Computed values

| Crystal | Space group | Case | Theory | Remark | Result |
|---|---|---|---|---|---|
| TaRuFeAl(110) slab | F-43m, No. 216 | 17.0 Å thin film | rMS-RPBEl | - | WF 4.46 eV |
| TaW4Ge2Si8 | I4/mmm, No. 139 | Ga incorporated on the Ge sublattice, 25% Ga doping | AM05 | - | near-Fermi-level density of states (DOS, window half-width ≈ 0.4 eV) 0.194 states/eV per atom |
| SrLa2P(11-20) slab | R3m, No. 160 | 6.1 Å thin film | HISS | - | WF 2.54 eV |
| HfTe5 | Cmcm | Ta substituting for Hf, 1 in 6 | r²SCAN+rVV10 | doubtful | substitution energy E_sub 1.96 eV |
| Ta2WMo | F-43m | Ag substituting for Mo, 1 in 8 | hybrid DFT (HSE06) | - | near-Fermi-level density of states (DOS, window half-width ≈ 0.4 eV) 0.595 states/eV per atom |
| Ca2AgGaN(010) slab | P21/m, No. 11 | 5.4 Å thin film | hybrid DFT (HSE06) | - | calculated bandgap 0.00 eV |
| Ru5Ni3 | P3m1, No. 156 | - | DFT (PBEsol) | - | min. optical phonon freq. at Γ (imag. as negative) 53.39 1/cm |
| Fe5Pt4Pd(110) slab | P4/mmm, No. 123 | 7.6 Å thin film | hybrid DFT (HSE06) | doubtful: it includes the strain energy of another functional's geometry | γ_surf 1.94 J/m^2 |
| Ca2GaAl | Cmcm | In substituting for Ga, 1 in 8 | DFT (PBEsol) | - | near-Fermi-level density of states (DOS, window half-width ≈ 0.4 eV) 0.627 states/eV per atom |
| KNbO3 | P4mm | Co substituting for Nb, 16.7% Co | hybrid DFT (HSE06) | doubtful | calculated widest DOS gap near the Fermi level EF 1.248 eV; calculated energy separation between the highest filled and lowest empty states 1.248 eV |
| HfPd4Te5Se5 | P3m1, No. 156 | neutral Te vacancy (site 3 of 5), 45 atoms per supercell, pure elements as reference | DFT (LDA) | doubtful: it includes the strain energy of another functional's geometry | energy of formation 1.49 eV |
| LaRh2GaGe | I4mm | neutral Ga-on-Ge antisite, 25-atom cell, from the pure elements | DFT (PBEsol) | - | energy of formation 0.38 eV |
| iridium dioxide | Pa-3, No. 205 | As incorporated on the Ir sublattice, 1-in-16 replacement | OFR2 | doubtful: it includes the strain energy of another functional's geometry | substitution energy E_sub 0.06 eV |
| PtAu3(11-20) slab | R-3m, No. 166 | 4.3 Å thin film | DFT (r2SCAN) | - | WF 5.04 eV |
| IrCo(001) slab | I41/amd, No. 141 | 3.7 Å thin film | DFT (PBEsol) | - | near-Fermi-level density of states (DOS, window half-width ≈ 0.2 eV) 1.868 states/eV per atom; spin polarization around the Fermi energy -20.52 %; largest on-site spin moment 1.183 μ_B |
| Ca2Pd3Bi | R-3m, No. 166 | Sr incorporated on the Ca sublattice, 12.5% Sr doping | DFT (PBEsol) | - | near-Fermi-level density of states (DOS, window half-width ≈ 0.4 eV) 0.463 states/eV per atom |